Simulation summary

At the optPBE-vdW level, Br on the O site (site 2 of 4) in alpha-Cu3V2O8 (1 out of 16) (remark: doubtful: the moment doesn't fit the electron count, so bands are partly filled on this k-mesh) shows a net spin magnetization integrated over the cell of 1.485 μ_B and a maximum site-projected spin moment of 0.512 μ_B. According to r²SCAN, a neutral N vacancy defect in tetragonal AcZn2PN4 (space group #121) (32-atom simulation cell) has a net spin magnetization integrated over the cell of 1 μ_B and a maximum site-projected spin moment of 0.052 μ_B. According to HSE, a neutral Au vacancy defect in tetragonal cesium gold iodide Cs3Au2I (space group #123) (24-atom simulation cell) (remark: doubtful) has a net spin magnetization integrated over the cell of 0.500 μ_B and a maximum site-projected spin moment of 0.005 μ_B. At the GGA-PBEsol level, N on the O site in monoclinic HfGeO4 (space group #15) (1 out of 16) (remark: doubtful: it relaxed to a cell whose proportions differ from the given one's by over 8%) shows a net spin magnetization integrated over the cell of 1 μ_B and a maximum site-projected spin moment of 0.508 μ_B.